Simulation summary

We ran PBEsol+D3(BJ) on calcium lead chloride (Ca2PbCl6) (P-31m, trigonal) and found that its hole mass (harmonic mean over directions) is 0.917 m_e, its shear modulus (Hill average) is 10.76 GPa, its Young's modulus (Hill average) is 28.10 GPa, its elastic constant C11 is 50.81 GPa and its elastic constant C12 is 16.86 GPa.
We ran r2SCAN on Ni4IrCu2 (C2/m) and found that its mean distance from the Ir site to its 12 nearest neighbours is 2.536 Å.
We ran PBEsol on Ta3VNi2 intermetallic (Fmm2, orthorhombic) (remark: without LO-TO splitting) and found that its highest zone-center phonon frequency is 362 cm⁻¹.
When Fr8Pd4SbAs3 (Imm2) is calculated with PBEsol, the density of states within about 0.4 eV of the Fermi level is 0.598 states/eV per atom.
We ran MACE-MPA-0 (machine-learned potential) on Hf3Ti2C2N3 (R3m, rhombohedral) and found that its volume is 11.1 Å³ per atom.
We ran vdW-DF-C09 on ordered Cs0.5K1.5S (Fmmm, orthorhombic) and found that its mean electron effective mass is 0.34 electron masses.
When beryllium calcium oxide (BeCaO2) (I-42d, tetragonal) ((001) in-plane biaxial strain of +0.5%) is calculated with DD-PBE0, the calculated smallest direct gap is 7.569 eV and the median energy of the optical transitions is 12.66 eV.
When CeIr3 intermetallic (R-3m, rhombohedral) (uniaxially strained by -0.8% along [11-20]) is calculated with BEEF-vdW, the calculated band gap is 0.00 eV. When unstrained CeIr3 (R-3m) is measured, the band gap is 0 eV (a metal, no gap).
When TaNb2Co8Al intermetallic (R3m, rhombohedral) (spin-paired calculation) is calculated with PBEsol, the density of states within about 0.4 eV of the Fermi level is 1.332 states/eV per atom and the energy relative to the ferromagnetic start is 0.00 meV per Co atom.
When Cs2FeF6 (P-3m1) (spins alternating (10-10) planes) is calculated with HSE12s, the largest spin moment on one atom is 3.844 μB.
When ordered GeSe0.25Te0.75 (Cm, monoclinic) ((001) in-plane biaxial strain of -3.6%) is calculated with PET-OMAD-S (machine-learned potential), the volume is 24.7 Å³ per atom.
When CrCo intermetallic (P-6m2, hexagonal) is calculated with r2SCAN, the density is 8.728 g/cm³, the mean distance to the nearest neighbour is 2.457 Å, the lattice constant a is 2.467 Å, the lattice constant c is 4.005 Å and the shortest distance from Co to another atom is 2.457 Å.
When Hg3Zn3Se4Te2 (P3m1, trigonal) (uniaxially strained by -4.5% along [0001]) is calculated with r2SCAN, the mean transverse strain is 1.429 %.
We ran r2SCAN on Ga4Al2As3Bi3 (P3m1, trigonal) and found that its calculated band gap is 0.00 eV.
When FeIr2Al4 intermetallic (P4_2/mmc, tetragonal) is calculated with PBEsol, the volume is 14.2 Å³ per atom.
We ran r2SCAN on yttrium tungsten arsenide (YWAs3) (P2_1/m, monoclinic) (-1.5% biaxial strain parallel to (001), zero out-of-plane strain) and found that its energy relative to the unstrained cell is 4.489 meV/atom and its mean in-plane stress, positive in tension is -1.552 GPa.